Simulation summary

[HSE] InLiF₄ (Pbcn, orthorhombic): theoretical band gap = 6.69 eV
[r²SCAN] Ga₃Y (P6₃/mmc, hexagonal): volume = 19.2 Å³/atom